- SiHF2* → SiHF* + F* on Co/Si-terminated CoSi2(110): rev-vdW-DF2 F-Si distance in the transition state (breaking bond) 2.62 Å, magnitude of the transition state's imaginary frequency (rigid slab) 43 cm-1, net Bader charge on the adsorbate in the transition state -0.51 e, zero-point correction to the forward barrier -0.03 eV